{"formula": "RbMgAsBr3Cl3", "sg": "No. 1", "xc": "r²SCAN+SOC", "mixing energy relative to RbMgAsCl6 and RbMgAsBr6 in the P312 structure [meV/atom]": -1.231}